DFT results

rhenium (Re) (No. 194), freestanding 4.02-nm-thick (0001)-oriented thin film, 18-atomic-layer film with current flowing along [1-100] at 300 K by RPBE on rescaled r2SCAN geometries (remark: not checked against measurements; a lower magnetic state may have been missed) → ballistic conductance per unit width for a Fermi level shift of -0.2 eV 63.2 G₀/nm, ballistic conductance per unit width for a Fermi level shift of -0.1 eV 57.0 G₀/nm, ballistic conductance per unit width for a Fermi level shift of +0.1 eV 50.3 G₀/nm, ballistic conductance per unit width for a Fermi level shift of +0.2 eV 51.3 G₀/nm
β-Si3N4(0001) with 6.0 NH2 and 6.0 NH per nm², then modified (added HF: 0.7 per nm²), recoil ejection of SiF(NH2) from the surface, kick along the outward normal to the group SiF(NH2) as a whole, which has 2 Si-N bonds to the surface and whose Si lies 1.57 Å below the highest atom, 1.50 nm² cell at 0 K, one trajectory after a recoil of 13.35 eV, the departing fragment being the kicked atoms with any ligands that hung on them, less any that have broken away by r2SCAN molecular dynamics (remark: may be off, as the trajectory didn't conserve energy well) → kinetic energy of the leaving fragment in the normal direction, t = 8.34 fs 11.03 eV, kinetic energy of the leaving fragment in the normal direction, t = 17.97 fs 7.33 eV, kinetic energy of the leaving fragment in the normal direction, t = 30.47 fs 3.70 eV, kinetic energy of the leaving fragment in the normal direction, t = 49.58 fs 1.33 eV, kinetic energy of the leaving fragment in the normal direction, t = 79.58 fs 0.57 eV, kinetic energy of the leaving fragment in the normal direction, t = 126.02 fs 0.27 eV
the reaction MoOBr* → MoBr* + O* on Si-terminated Mo3Si(110) precovered with 8.9 O per nm², 1.35 nm² cell by harmonic transition-state theory on RPBE//rev-vdW-DF2 (remark: the surface itself rearranges; the layer rearranges into a lower form than its reference; the layer has a lower arrangement that the search missed; the layer rearranges into a higher form than its reference, and a lower one may exist) → log10 of the backward rate constant in site⁻¹ s⁻¹ at 300 °C and unit coverages 5.5
MoOCl3(ads) → MoCl3(ads) + O(ads) on Mo(110) at an O precoverage of 10.7 nm⁻², 1.12 nm² surface supercell by rev-vdW-DF2 (remark: this method missed its lab check on clean surfaces' barriers; the layer rearranges into a higher form than its reference, and a lower one may exist; an adsorbed state may be short-lived; it may split as it lands; a ligand has nearly left the adsorbed molecule; the layer has a lower arrangement that the search missed; the barrier may be far too high, as the path may not begin at the reactant's lowest pose; only an estimate, as no saddle converged) → activation energy (E_a) relative to the adsorbed reactant state 1.74 eV
a-SiO2 surface at a coverage of 4.1 OH/nm², loss peak (mostly the Si-O stretch of O bonded to Hf and Si; the lower in wavenumber of 2 such) in the infrared difference spectrum (after less before, reacting groups only, field normal to the surface, 20 cm-1 line width) of the step (O)2HfCl2* + H2O → (O)2HfCl(OH)* + HCl (earlier: HfCl4 binds at O-H and loses Cl as HCl, then the grafted group loses Cl as HCl to another O-H), 1.5 nm² supercell by r2SCAN+rVV10 (remark: such values missed their lab check in r2SCAN+rVV10; one small patch, and a learned potential made the glass; the product may have lower forms) → harm. freq. 1009 cm-1
gas-phase oxidative addition CuCp + SiH4 → CuH(SiH3)Cp by transition-state theory with Eckart tunneling on ωB97M-V//ωB97X-D3(BJ) (remark: this method missed its lab check on rates; part of the path wasn't followed, so the barrier may be higher; needs a change of spin, so may be far slower; may be far slower at low pressure; a path in another spin may be far faster) → common logarithm of the high-pressure-limit reaction probability per collision at 100 °C on the triplet potential energy surface -30.2, common logarithm of the high-pressure-limit reaction probability per collision at 200 °C on the triplet potential energy surface -24.2, common logarithm of the high-pressure-limit reaction probability per collision at 300 °C on the triplet potential energy surface -20.3, common logarithm of the high-pressure-limit reaction probability per collision at 400 °C on the triplet potential energy surface -17.5
HCOO on CH2CHCH2/Rh(211) at a precoverage of 2.8 CH2CHCH2/nm², 1.07 nm² surface supercell by r2SCAN+rVV10//rev-vdW-DF2 (remark: the same calculation in rev-vdW-DF2 missed its lab check on clean surfaces; the slab's lower magnetic state isn't used) → ΔE_form with H2O, CH4 and H2 gases as the energy reference 1.07 eV, adsorption energy difference from the bare surface (positive if weaker) 0.30 eV
periclase (magnesium monoxide), Ti_{Mg}-H_{i} associate, most stable geometry for each charge state by HSE06 hybrid DFT (remark: not checked against measurements) → Ω_rel at q = 0 8.0 Å³
hexagonal lanthanum sesquioxide (No. 164), Ta_{i} defect by DD-RSH-CAM (remark: a lower state may be missing; this method missed its lab check) → lowest stable charge state q -1 e
reaction TiCpCl3* + H* → TiCpCl2* + HCl* on Al-terminated Al3Ti(110) precovered with 17.1 H per nm², 1.4 nm² surface supercell by harmonic transition-state theory on optB88-vdW//rev-vdW-DF2 (remark: the same calculation in rev-vdW-DF2 missed its lab check on clean surfaces' barriers; the layer rearranges into a higher form than its reference, and a lower one may exist; the search may have missed a lower arrangement of the layer; may be too fast, as any rise to the separated fragments isn't counted) → log₁₀(k_1/s⁻¹), forward step, per site with θ = 1 for each adsorbed reactant, T = 200 °C -11.0, log₁₀(k_1/s⁻¹), forward step, per site with θ = 1 for each adsorbed reactant, T = 300 °C -6.7, log₁₀(k_1/s⁻¹), forward step, per site with θ = 1 for each adsorbed reactant, T = 400 °C -3.6
excess Ir atom in non-crystalline Si2N2O, average of the lowest-energy sites of the cells by HSE06 on r2SCAN geometries (remark: not checked against measurements; a learned potential made the glass; the guest binds to a flaw of the glass in some cells; inside a band) → (+3/+2) defect level above the top of the valence band -0.21 eV
amorphous Ga-Zn oxide (Ga:Zn = 1:5), O atom (bonded to 2 Ga and 1 Zn; 2.91 Å from the defect) at interstitial H (charge -1; as H on metal; nearest metals Zn at 1.6 Å, Zn at 1.7 Å, Zn at 2.8 Å, Zn at 3.1 Å and Zn at 3.2 Å) by LAK on r2SCAN geometries (remark: such values missed their lab check; a learned potential made the glass; usually not the lowest form at this charge; includes a lasting rearrangement of the glass) → ¹⁷O quadrupolar coupling constant C_Q 4.54 MHz
reaction AlCpCl2* → AlCpCl* + Cl* on Al-terminated NiAl(100) by harmonic transition-state theory on optB88-vdW//rev-vdW-DF2 (remark: the same calculation in rev-vdW-DF2 missed its lab check on barriers) → log10 of the reactive sticking coefficient at 300 °C 0.0
Ga vacancy near the interface of Si3N4 on the polar faces of Al0.25Ga0.75N, d = 3.9 Å from interface 2 into Al0.25Ga0.75N, (000-1) N-face of Al0.25Ga0.75N abutting Si3N4, NN: 4 N by HISS (remark: one site in one model; the defect moves or rebonds away from this site; not converged with the cell's size; the same calculation in HSE06 missed its lab check) → (-2/-3) charge transition level above the VBM of Al0.25Ga0.75N 3.08 eV
decomposition of AlI* to Al* and I* on the (110) surface of CoAl, Al/Co-terminated and precovered with 5.5 P per nm², 0.91 nm² surface supercell by harmonic transition-state theory on optB88-vdW//rev-vdW-DF2 (remark: the same calculation in rev-vdW-DF2 missed its lab check on clean surfaces' barriers; the program warned about an electronic state) → lg(k_fwd/s⁻¹) at 200 °C -0.7, lg(k_fwd/s⁻¹) at 300 °C 1.6, lg(k_fwd/s⁻¹) at 400 °C 3.2
amorphous In-Ga-O with In:Ga = 1:5, Ga atom (bonded to 4 O; 3.87 Å from the defect) at an O vacancy holding two H (charge 0; as two H on metals; the missing O was bonded to 3 Ga; nearest metals Ga at 1.9 Å, Ga at 2.0 Å, Ga at 2.1 Å, Ga at 3.7 Å and Ga at 3.9 Å) by r2SCAN meta-GGA (remark: such values missed their lab check; a learned potential made the glass) → C_Q(⁷¹Ga) 23.9 MHz, EFG asymmetry parameter η 0.40
bare TiN(100), surface Ti atom (bonded to 5 N, and to Si of the adsorbate; level with the adsorbate-free surface's top heavy atom) beside the adsorbed product of the step Si2H6 → SiH3* + SiH3*, coverage 0.86 per nm² by PBEsol ΔSCF on r2SCAN+rVV10 geometries (remark: its lab check passed, but had no case like this; the product may have lower forms) → titanium 2p3/2 core-electron binding energy shift (ΔCEBE) from the same level in the substrate -0.11 eV
monoclinic ZrO2 (P21/c), Sc on Zr's site, net spin 2 μB at charge +1 and 1 μB at charge 0, in a metastable form at charge 0 by HISS (remark: the same atoms are lower as another defect; the host also self-traps holes; such values missed their lab check) → vertical photoionization energy for hole emission from charge state +1 2.38 eV
fluorinated monoclinic HfO2(-111), with 18.3 F per nm², surface Hf atom (bonded to 3 O, 4 F and H; 2.1 Å below the adsorbate-free surface's top heavy atom) beside intact adsorbed SiH2(NHtBu)2, coverage 0.76 per nm² by PBEsol ΔSCF on r2SCAN+rVV10 geometries (remark: its lab check passed, but had no case like this; the surface is metastable, as it has a lower form; a bond of the surface opens; less sure, as electrons probably drifted into a level that the hole pulls down; less sure for a transition metal in a compound) → hafnium 4f7/2 core-electron binding energy shift (ΔCEBE) from the same level in the substrate 0.54 eV
monoclinic HfO2(001) on amorphous SiO2, Si atom (bonded to 3 O at 1.68 to 1.71 Å and 1 Hf at 2.86 Å; 1.3 Å from the defect's centre; 0.6 Å into the amorphous SiO2 from the interface) at an O vacancy (charge -1; spin moment 1 μB; 0.6 Å into the amorphous SiO2 from the interface) in a stack by PBEsol ΔSCF on HSE06 geometries (remark: atoms' shifts narrowly missed their lab check; one small model of the interface; the mean of any spin-split line; the frozen core made Si's shifts 12% too large in test molecules) → Si 2p binding energy shift relative to the average inside the defect-free amorphous SiO2 -2.47 eV
protolysis reaction TaBr5(g) + HN(CH3)2(g) → Ta(N(CH3)2)Br4(g) + HBr(g) by ωB97M-V//ωB97X-D3(BJ) → Eckart tunneling correction factor for the highest transition state at 100 °C 1, Eckart tunneling correction factor for the highest transition state at 200 °C 1, Eckart tunneling correction factor for the highest transition state at 300 °C 1, Eckart tunneling correction factor for the highest transition state at 400 °C 1
amorphous In-Ga-O with In:Ga = 2:1, In atom (neighbours O at 2.09, 2.09, 2.28, 2.31 and 2.40 Å; H at 1.89 Å; nearest metal Ga at 2.99 Å; 1.89 Å from the defect) at interstitial H (charge -1; as H on metal; nearest metals In at 1.9 Å, In at 2.0 Å, In at 2.3 Å, Ga at 3.2 Å and In at 3.3 Å) by LAK on r2SCAN geometries (remark: such values missed their lab check, which had only other elements; a learned potential made the glass; usually not the lowest form at this charge) → ¹¹⁵In C_Q 192 MHz, EFG asymmetry parameter η 0.12
MoO2Br–MoSi2(110) adsorption system (tetragonal substrate, molybdenum/silicon surface termination) by optB88-vdW//rev-vdW-DF2 (remark: the same calculation in rev-vdW-DF2 missed its lab check) → adsorption energy E_ads (negative = bound) -4.61 eV, formation energy taking Mo(s), HBr(g), H2O(g) and H2(g) as the reference states -3.21 eV
the reaction CH3OH* → CH3O* + H* on Ru(0001) precovered with 1.3 (Cp) per nm², 1.59 nm² cell by harmonic transition-state theory on optB88-vdW//rev-vdW-DF2 (remark: the same calculation in rev-vdW-DF2 missed its lab check on clean surfaces' barriers; any barrier to entering the layer is left out) → decadic logarithm of the reactive sticking coefficient at 300 °C in the absence of blocking by the layer -1.4
Ta(CH3O)3/Al-terminated Al3Ta(110) with an O precoverage of 10.8 nm⁻², 1.4 nm² surface supercell by rev-vdW-DF2 (remark: the surface itself rearranges; the layer rearranges into a lower form than its reference) → d_min(Ta–Al), adsorbate Ta to surface Al 2.78 Å, shortest bond from adsorbate Ta to surface Ta 2.79 Å, d_min(O–Al), adsorbate O to surface Al 1.86 Å, longest Ta–O bond in the adsorbed species 2.11 Å, longest C–O bond in the adsorbed species 1.44 Å
4H-carborundum, Ge_{Si}-O_{C} associate, 4H polytype, charge +2, on the C site with 4 Si at 1.88 to 1.90 Å and the Si site with 4 C at 1.89 to 1.90 Å, atom: C with 3 Si at 1.88 to 1.92 Å and 1 Ge at 1.90 Å, 1.9 Å from the defect by HSE06 ΔSCF on r2SCAN geometries (remark: such values missed their lab check) → ΔE_B(C 1s) relative to the same site in the perfect lattice 1.14 eV, C 1s core-level binding energy shift relative to the average over C sites in the perfect crystal 1.17 eV
hydroxylated rutile SnO2(110) with 4.7 terminal OH and 4.7 bridging OH per nm², reaction OH* + MeOH → OMe* + H2O (surface group's replacement), surface cell area 1.29 nm² by RPBE//r2SCAN+rVV10 (remark: not checked against measurements; sensitive to the slab's thickness) → precursor-state adsorption energy before reaction (negative = bound) -0.19 eV, overall reaction energy, from separated reactants to separated products 0.22 eV
zinc-blende indium monophosphide, Be_{In}-N_{P} associate, charge +2, Cs symmetry, atom: the defect's N, with 1 Be and 1 P as neighbours by r2SCAN meta-GGA → on-site force constant along the stiffest axis (all other atoms fixed) 41.5 eV/Å², on-site force constant along the intermediate principal axis (all other atoms fixed) 7.25 eV/Å², on-site force constant along the softest direction (all other atoms fixed) 3.08 eV/Å²
wurtzite GaN (P63mc), Mn on Ga's site next to a vacancy of Ga, charge -3, spin 2, about Cs symmetry, nucleus: Ga with 4 N at 1.90 to 1.95 Å, 3.23 Å from the atom with the most spin by r2SCAN on HSE06 geometries (remark: may be spin-contaminated; the isotropic part lacks core polarization; in a test radical the isotropic part was over 25% off the all-electron value) → A_iso(⁶⁹Ga) 20.6 MHz, anisotropic part (A∥ − a_iso)/2 of the ⁶⁹Ga hyperfine interaction 1.05 MHz
initially bare Cu2O(111) surface at HCl coverage of 4.8 nm⁻², reaction HCl(g) → HCl(surface, split or whole), surface unit cell of 1.24 nm² by HSE06//r2SCAN+rVV10 (remark: not checked against measurements; a rebuilt layer, which a real surface needn't reach) → cumulative average reaction energy up to this coverage, starting from zero -1.62 eV, mean reaction energy between 2.4 nm⁻² and this coverage -1.14 eV
elementary step CHCHCH* → C2H2* + CH* over Al/Cu-terminated η2-CuAl(001) with lattice axes ordered b < c < a by harmonic transition-state theory on RPBE//rev-vdW-DF2 (remark: the surface itself rearranges) → lg(k_fwd/s⁻¹) at 200 °C -9.9, lg(k_fwd/s⁻¹) at 300 °C -5.9, lg(k_fwd/s⁻¹) at 400 °C -3.1, log10 of the backward rate constant in site⁻¹ s⁻¹ at 300 °C and unit coverages -1.8
diamond(100)-(2×1), with one H on each dimer atom, after replacing 15.8 H per nm² by Br, 1.01 nm² cell by r2SCAN+rVV10 (remark: a rebuilt layer, which a real surface needn't reach; this method missed its lab check on level shifts) → change in vacuum level on surface modification, aligned to the potential in the slab interior 2.16 eV